Computed values

ordered W₀.₅Mo₀.₅O₂ (P6̄m2), neutral Mo antisite on the W site (Mo_{W}), 24-atom cell
functional: PBE+D3(BJ)
mean outward shift of the defect site's first shell of neighbours: 0.007 Å
largest shift of a host atom: 0.013 Å

CrS₄Ti (Cmmm), neutral Ti vacancy (V_{Ti}), 24-atom cell
functional: PBE
mean outward shift of the defect site's first shell of neighbours: 0.048 Å
largest shift of a host atom: 0.220 Å

FeMnP₂ (Pmn2₁), neutral Mn vacancy (V_{Mn}), 32-atom cell
functional: PBEsol
mean outward shift of the defect site's first shell of neighbours: -0.038 Å
largest shift of a host atom: 0.089 Å

O₃SiZn (P1̄), neutral O vacancy (V_{O}) (site 2 of 3), 30-atom cell
functional: PBEsol
mean outward shift of the defect site's first shell of neighbours: -0.159 Å
largest shift of a host atom: 0.549 Å

CGe₃Si₃ (Cm), neutral Si vacancy (V_{Si}) (site 6 of 6), 28-atom cell
functional: PBEsol
mean outward shift of the defect site's first shell of neighbours: -0.377 Å
largest shift of a host atom: 0.664 Å

CdHg₅Mg₃S₁₂Zn₃ (P31m), neutral S vacancy (V_{S}) (site 4 of 6), 24-atom cell
functional: PBEsol
mean outward shift of the defect site's first shell of neighbours: -0.349 Å
largest shift of a host atom: 0.589 Å

Li₂O₃Ti (Immm), neutral Ti vacancy (V_{Ti}), 30-atom cell
functional: PBEsol
mean outward shift of the defect site's first shell of neighbours: 0.182 Å
largest shift of a host atom: 0.293 Å

Hg₂Te₃Zn (P1), neutral Zn vacancy (V_{Zn}) (site 1 of 2), 24-atom cell
functional: r²SCAN
mean outward shift of the defect site's first shell of neighbours: -0.139 Å
largest shift of a host atom: 0.250 Å

KO₃Ta (Pm3̄m), neutral Ta vacancy (V_{Ta}), 40-atom cell
functional: r²SCAN
mean outward shift of the defect site's first shell of neighbours: 0.110 Å
largest shift of a host atom: 0.115 Å

rock-salt CTa, neutral Ta vacancy (V_{Ta}), 32-atom cell
functional: PBE
mean outward shift of the defect site's first shell of neighbours: 0.018 Å
largest shift of a host atom: 0.067 Å

ClGe₂PZr₂ (P4mm), neutral Cl antisite on the Ge site (Cl_{Ge}), 24-atom cell
functional: PBE
mean outward shift of the defect site's first shell of neighbours: 0.078 Å
largest shift of a host atom: 0.161 Å

ordered Ga₀.₅Al₀.₅P (P3m1), neutral P antisite on the Al site (P_{Al}), 36-atom cell
functional: PBE
mean outward shift of the defect site's first shell of neighbours: 0.024 Å
largest shift of a host atom: 0.078 Å